Simulation summary

[PBEsol] monoclinic ScC₂ (C2/c): average DOS within approximately ±0.2 eV of the Fermi level = 0.262 states/eV per atom, Voigt–Reuss–Hill shear modulus = 44.69 GPa, isotropic Young's modulus in the Voigt–Reuss–Hill (VRH) scheme = 118.6 GPa, Poisson's ratio νH in the Hill approximation = 0.327, vL (polycrystal) = 7.126 km s⁻¹, polycrystalline transverse sound velocity = 3.615 km s⁻¹